Calculated properties

formula; case; theory; remark; average energy per atom needed to remove all atoms of the cluster from the surface to vacuum as free atoms [eV]
a 2-atom Mn cluster on Si(111), with one CH3 on each top Si atom; lowest form found, unreacted with the surface; DFT (PBEsol); "the same calculation in r2SCAN+rVV10 missed its lab check; may include a change of the surface itself; an atom lies within the surface; rests on an intact structure that is metastable against reacting with the surface"; 2.42